Computed values

crystal, space group, method, result
TiHf2CN2, I4mm, GGA-PBEsol, "elastic constant C33 574.4 GPa; elastic constant C44 168.1 GPa; intraband plasma frequency ωp (isotropic average) 6.015 eV; ωp (basal plane) 6.443 eV; bare c-axis plasma frequency ωp,c 5.052 eV; ⟨ρλ⟩ (orientational average) 9.676 10⁻¹⁶ Ω m²"
Cs₄ZnP₂, R3̄m, LDA, elastic constant C33 36.95 GPa; elastic constant C44 4.77 GPa; ω_max(Γ) of the simulation cell 422.0 cm⁻¹; Poisson's ratio (Voigt–Reuss–Hill average) 0.325; polycrystalline longitudinal elastic wave velocity vl 2.603 km/s; aggregate shear-wave velocity VS 1.327 km/s